First-principles data

r²SCAN gives bromine at the sulfur position in InTi2S (R-3m, no. 166) (14.3% Br) a lattice constant a of 3.432 Å, a lattice constant c of 21.30 Å, a mean distance from the doped site to its 6 nearest neighbours of 2.551 Å and a change in volume per atom of 1.847 %.
HSE06 predicts that copper at the palladium position in PdBaCl4 (Pbcn, no. 60) (1 in 4) has a lattice constant a of 6.971 Å, a lattice constant b of 12.66 Å, a lattice constant c of 7.613 Å, a mean distance from the doped site to its 4 nearest neighbours of 2.276 Å and a change in volume per atom of -0.386 %.
r²SCAN gives scandium at the yttrium position in CrB-type yttrium monosilicide (1 in 16) a lattice constant a of 4.267 Å, a lattice constant b of 10.53 Å, a lattice constant c of 3.829 Å, a mean distance from the doped site to its 7 nearest neighbours of 2.956 Å and a change in volume per atom of -0.997 %.
GGA-PBEsol predicts that a film with its surfaces parallel to the (110) planes of CuAg3 (about 8 Å thick ({100} on the underlying cubic axes)) has a lattice constant a of 3.990 Å, a lattice constant b of 7.713 Å, a mean distance to the nearest neighbour of 2.655 Å and a height between the outermost atoms of 6.076 Å.
r²SCAN predicts that tungsten at the titanium position in GaInTi2 (P4/mmm, no. 123) (1 in 16) has a lattice constant a of 2.894 Å, a lattice constant c of 8.168 Å, a mean distance from the doped site to its 12 nearest neighbours of 2.876 Å and a change in volume per atom of -0.421 %.
r²SCAN gives cadmium at the mercury position in stannite HgCu2SiTe4 (1 in 5) a lattice constant a of 6.147 Å, a lattice constant c of 11.86 Å, a mean distance from the doped site to its 4 nearest neighbours of 2.841 Å and a change in volume per atom of 0.019 %.
rVV10 predicts that sodium at the calcium position in CaGe3S4 (Pm, no. 6) (1 in 4) has a lattice constant a of 4.114 Å, a lattice constant b of 3.827 Å, a lattice constant c of 11.33 Å, a mean distance from the doped site to its 6 nearest neighbours of 2.883 Å and a change in volume per atom of -0.485 %.
r²SCAN predicts that Sc3Sb2Te (C2/m, no. 12) has a lattice constant a of 7.202 Å, a lattice constant b of 12.49 Å, a lattice constant c of 4.162 Å, a density of 5.500 g/cm³, a mean distance to the nearest neighbour of 2.911 Å and a β of the conventional cell of 125.3 °.
r²SCAN predicts that AlIn3Sc3N7 (R3m, no. 160) has a lattice constant a of 3.197 Å and a lattice constant c of 54.46 Å.
r²SCAN gives tungsten at the vanadium position in rutile vanadium(IV) oxide (12.5% W) a lattice constant a of 4.583 Å, a lattice constant c of 2.882 Å, a mean distance from the doped site to its 6 nearest neighbours of 1.921 Å and a change in volume per atom of 3.321 %.
r²SCAN predicts that nitrogen at the oxygen position (4-fold site) in La3Ni2O6 (La-326) (I4/mmm, no. 139) (1 in 18) has a lattice constant a of 3.990 Å, a lattice constant c of 19.41 Å, a mean distance from the doped site to its 4 nearest neighbours of 2.326 Å and a change in volume per atom of 2.246 %.
GGA-PBEsol predicts that ZnAu4Ge (Fddd, no. 70) has a lattice constant a of 6.265 Å, a lattice constant b of 9.049 Å, a lattice constant c of 14.69 Å, a density of 14.77 g/cm³, a mean distance to the nearest neighbour of 2.669 Å and a shortest distance between two atoms of 2.667 Å.
r²SCAN gives zinc at the cobalt position in OsCoF6 (R-3, no. 148) (1 in 4) a lattice constant a of 5.064 Å, a lattice constant c of 13.78 Å, a mean distance from the doped site to its 6 nearest neighbours of 2.027 Å and a change in volume per atom of 1.027 %.
HSE06 gives Cd5ZnSe2Te4 (P3m1) a lattice constant a of 4.492 Å and a lattice constant c of 22.05 Å.
r²SCAN gives nickel at the platinum position in SnPt3Ca2 (R-3m, no. 166) (1 in 12) a lattice constant a of 5.642 Å, a lattice constant c of 12.91 Å, a mean distance from the doped site to its 12 nearest neighbours of 2.966 Å and a change in volume per atom of -0.988 %.
r²SCAN predicts that sulfur at the oxygen position (4-fold site) in pyrochlore manganese pyroantimonate (1 in 28) (remark: not the ground state) has a lattice constant a of 10.22 Å, a mean distance from the doped site to its 4 nearest neighbours of 2.434 Å and a change in volume per atom of 2.047 %.
r²SCAN predicts that chalcopyrite zinc tin antimonide (remark: doubtful: the k-mesh, or the interpolation on it, may be too coarse) has a lattice constant a of 6.363 Å and a lattice constant c of 12.50 Å. Experiment gives it a = 6.28, c = 12.56 Å (chalcopyrite).
r²SCAN predicts that Hg2Cd3MgTe6 (P1, no. 1) has a lattice constant a of 4.636 Å, a lattice constant b of 8.023 Å and a lattice constant c of 12.23 Å.
r²SCAN gives ZrLaTe3 (C2/m, no. 12) a lattice constant a of 15.82 Å, a lattice constant b of 4.185 Å and a lattice constant c of 11.69 Å.
r²SCAN gives Nb substituting for Ge in A15 Mo3Ge (Pm-3n) (25% Nb) a lattice constant a of 4.977 Å, a mean distance from the doped site to its 12 nearest neighbours of 2.828 Å and a change in volume per atom of 2.603 %.
r²SCAN predicts that Pd substituting for Mg in Mg2VO4 (Fd-3m) (1 in 16) has a lattice constant a of 8.353 Å, a mean distance from the doped site to its 6 nearest neighbours of 2.264 Å and a change in volume per atom of 0.918 %.
r²SCAN gives Rh2B (Pnma, no. 62) a lattice constant a of 5.290 Å, a lattice constant b of 3.815 Å, a lattice constant c of 6.819 Å, a density of 10.46 g/cm³, a mean distance to the nearest neighbour of 2.080 Å and a shortest distance between two atoms of 2.080 Å.
r²SCAN predicts that indium at the cadmium position (site 1 of 3) in Cd3Mg3Se2Te4 (P3m1, no. 156) (1 in 9) has a lattice constant a of 4.492 Å, a lattice constant c of 22.17 Å, a mean distance from the doped site to its 4 nearest neighbours of 2.888 Å and a change in volume per atom of 0.967 %.
r²SCAN gives selenium at the tellurium position in K2RbTeH (P4/mmm, no. 123) (1 in 8) (remark: doubtful: the cells may differ in a second way, such as a distortion that only some of them made, so their differences needn't come from the stated change) a lattice constant a of 5.390 Å, a lattice constant c of 5.521 Å and a change in volume per atom of -0.312 %.
r²SCAN predicts that TaHf2Ca3N6 (C2/m, no. 12) has a lattice constant a of 14.52 Å, a lattice constant b of 3.237 Å and a lattice constant c of 6.706 Å.
r²SCAN gives Zn2Sr3Ba (C2/m, no. 12) a lattice constant a of 19.60 Å, a lattice constant b of 4.507 Å and a lattice constant c of 13.85 Å.
r²SCAN predicts that cadmium at the aluminum position in AlAgPdPt (P4mm, no. 99) (1 in 8) has a lattice constant a of 2.917 Å, a lattice constant c of 7.201 Å, a mean distance from the doped site to its 12 nearest neighbours of 2.761 Å and a change in volume per atom of 1.320 %.
r²SCAN gives Ag2KRb3P2 (Pm, no. 6) a lattice constant a of 6.394 Å, a lattice constant b of 6.067 Å and a lattice constant c of 6.510 Å.
r²SCAN gives As substituting for Si in Mn3Co4Si (I4/mmm) (1 in 4) a lattice constant a of 3.992 Å, a lattice constant c of 11.33 Å, a mean distance from the doped site to its 8 nearest neighbours of 2.449 Å and a change in volume per atom of 0.974 %.
r²SCAN predicts that zirconium at the thorium position in SnThI6 (P-31c, no. 163) (1 in 4) has a lattice constant a of 7.635 Å, a lattice constant c of 14.04 Å, a mean distance from the doped site to its 6 nearest neighbours of 2.879 Å and a change in volume per atom of -2.245 %.
GGA-PBEsol predicts that cobalt at the iron position in Ni5PdPtFe (P4/mmm, no. 123) (1 in 4) has a lattice constant a of 3.673 Å, a lattice constant c of 6.937 Å, a mean distance from the doped site to its 12 nearest neighbours of 2.485 Å and a change in volume per atom of -0.189 %.
r²SCAN gives Ga2Ni8Sb (C2/m, no. 12) a lattice constant a of 12.85 Å, a lattice constant b of 3.680 Å, a lattice constant c of 5.694 Å, a density of 9.389 g/cm³, a mean distance to the nearest neighbour of 2.442 Å and a β of the conventional cell of 106.3 °.